Simulation summary

We ran PBEsol at r2SCAN's lattice on a defect pair of C substituting for O and C substituting for O (CO–CO) in alpha-aluminium oxide [R-3c, #167] (charge +2, C1 symmetry, local vibrational mode: the only one, mainly a stretch of C-C) (remark: its lab check passed, but had no case like this) and found that its harmonic vibrational frequency is 1800 cm⁻¹. We ran BEEF-vdW on rescaled rev-vdW-DF2 geometries on Ni/Si-terminated NiSi(111) with one Si atom in the outermost plane replaced by Ir (axes b < a < c, Ir relaxes off the site) (remark: the same calculation in rev-vdW-DF2 missed its lab check on pure metals; a host atom moved far off its site) and found that its Ir_Si defect formation energy with chemical potentials from solid Ir and solid Si is 0.80 eV and its seg. energy (ref. like site at depth 4.9 Å, negative favors this site) is -1.05 eV. When the reaction Al(CH3CH(CH2)CH3)2* + TiCl4* → Al(CH3CH(CH2)CH3)2Cl* + TiCl3* on Al-terminated Al3Ti(110) is calculated with optB88-vdW//rev-vdW-DF2 (remark: the same calculation in rev-vdW-DF2 missed its lab check; further bonds break past the saddle), the E_a relative to separately adsorbed reactants is 0.58 eV. When the 96 O atoms in amorphous InGaZnO4 (cooled at 270 K/ps) (defect-free, quenched sample 6) is calculated with r2SCAN (remark: not checked against measurements; a learned potential made the glass), the O 1s XPS binding energy shift from the all-O average (initial-state approximation, mean of the 7 sites bonded to 2 Ga and 1 Zn) is -0.04 eV, the O 1s XPS binding energy shift from the all-O average (initial-state approximation, mean of the 3 sites bonded to 2 Ga and 2 Zn) is 0.10 eV, the average initial-state O 1s binding energy shift of the 4 atoms coordinated by 3 Ga, relative to the average over all O atoms is 0.13 eV, the O 1s XPS binding energy shift from the all-O average (initial-state approximation, mean of the 8 sites bonded to 2 In and 1 Ga) is 0.05 eV, the mean initial-state O 1s BE shift from the all-site mean for the 5 sites with 2 In, 1 Ga and 1 Zn nearest neighbours is -0.07 eV and the O 1s XPS binding energy shift from the all-O average (initial-state approximation, mean of the 5 sites bonded to 2 In and 1 Zn) is -0.50 eV. We ran HSE06 on Sn on Si's site next to a vacancy of O in alpha-quartz SiO2 [P3221] (charge -1, spin 1/2, about C1 symmetry, nucleus: O with 2 Si at 1.61 to 1.63 Å, 3.76 Å from the atom with the most spin) and found that its p-projected spin magnetization within the atom's PAW sphere is 0.037 electrons. We ran r2SCAN on the Al self-interstitial (Al_{i}) in Al5Mo [R-3c, #167] (remark: not checked against measurements) and found that its in-plane migration volume ΔV_m (basal plane) is 0.8 Å³, its harmonic TST attempt frequency (Vineyard) for basal-plane hops is 2.4 THz and its unstable-mode frequency (magnitude) at the saddle point for a jump in the ab plane is 1.8 THz. We ran optB88-vdW//rev-vdW-DF2 on the reaction cyclo[CH2CH2CH2CHCH]* → cyclo[CH2CH2CHCHCH]* + H* on Si-terminated MnP-type RhSi(011) (axes b < a < c) (remark: the same calculation in rev-vdW-DF2 missed its lab check) and found that its activation energy from the adsorbed reactant is 0.79 eV and its transition-state energy referenced to the vapour-phase reactant is -0.37 eV. When the reaction Al(N(CH3)2)3* → Al(N(CH3)2)2* + N(CH3)2* on Al/Ir-terminated IrAl(110) is calculated with rev-vdW-DF2, the length of the breaking Al-N bond in the transition state is 2.47 Å, the ν_imag of the transition state (magnitude, slab frozen) is 173 cm⁻¹, the net QTAIM charge on the adsorbate in the transition state is 0.19 e and the ΔE_ZPE‡ for the forward reaction is 0.01 eV. When the etch step (*Si)2(*SiH)SiH + H2O(g) → (*Si)2SiH(OH) + *SiH2 (H2O breaking the Si-Si dimer bond) on Si(100)-(2×1), with one H on each dimer atom (1.18 nm² cell) is calculated with rev-vdW-DF2//r2SCAN+rVV10 (remark: not checked against measurements), the energy of adsorption before the reaction step (negative if bound) is -0.21 eV, the E(product) − E(separated reactants) is -0.71 eV and the E_rxn at the lowest-energy site found, separated reactants → product is -0.77 eV. When CH3N(CH3)CHC(CH3)(O)O(a) → CH3N(CH)CH3(a) + CH3C(O)O(a) on the copper (111) surface is calculated with harmonic transition-state theory on rev-vdW-DF2 (remark: this method missed its lab check on barriers), the log10 k_f(200 °C) in s⁻¹ is 7.9, the log10 k_f(300 °C) in s⁻¹ is 8.8, the log10 k_f(400 °C) in s⁻¹ is 9.5 and the base-10 logarithm of the per-site reverse rate constant in s⁻¹ at 300 °C and unit coverages is 1.4. We ran ωB97M-V//ωB97X-D3(BJ) on the reaction WOCl4(OH2)⁺(g) → WOCl3(OH2)(g) + Cl⁺(g) (remark: not checked against measurements) and found that its ΔE_diss(0 K) is 5.47 eV. When one H2 molecule in amorphous SiO2 with one OH group per six Si atoms (Si36O75H6 model) (at one cell's lowest site, centred 2.91 Å from the nearest atom of the undisturbed glass, closest contact H to H 2.71 Å) is calculated with rev-vdW-DF2 on r2SCAN+rVV10 geometries (remark: not checked against measurements; the glass is a bond-switching model), the energy of solution from the gas phase (negative if energetically favourable) is -0.14 eV. We ran r2SCAN+rVV10//rev-vdW-DF2 on MoO2Br2* on O-precovered Mo(110), 10.7 O nm⁻² (1.12 nm² cell) (remark: the same calculation in rev-vdW-DF2 missed its lab check on clean surfaces; the layer rearranges into a higher form than its reference, and a lower one may exist; it may split as it lands; the layer has a lower arrangement that the search missed) and found that its binding energy to the surface (negative if bound) is -3.47 eV and its adsorption energy difference from the bare surface (positive if weaker) is 2.58 eV. When the elementary step Al(C2H5)Cl2* → AlCl2* + C2H5* on Al3Sc(111) with mixed Al/Sc termination is calculated with r2SCAN+rVV10//rev-vdW-DF2 (remark: the same calculation in rev-vdW-DF2 missed its lab check), the activation energy from the adsorbed reactant is 0.77 eV and the transition-state energy referenced to the vapour-phase reactant is -1.09 eV. We ran optB88-vdW//rev-vdW-DF2 on H elimination from cyclo[CH2CH2CHCHCH2CHCHCH]* to give cyclo[CH2CHCHCHCH2CHCHCH]* + H* on the Si-terminated (011) face of PtSi (b < a < c) (remark: the same calculation in rev-vdW-DF2 missed its lab check; the surface itself rearranges) and found that its activation energy from the adsorbed reactant is 0.89 eV. We ran r2SCAN-D4//ωB97X-D3(BJ) on the unimolecular decomposition of Si2H4 to 2 SiH2 in the gas phase (parent molecule: disilene) (remark: not checked against measurements) and found that its 0 K bond dissociation energy is 2.99 eV.